Computed values

1. Hg6CdZnTe8 in Pm, no. 6: HSE06 (remark: doubtful: it includes the strain energy of another functional's geometry) formation energy referenced to the Pmn21 phases of CdHg3Te4 and ZnHg3Te4 1.781 meV atom⁻¹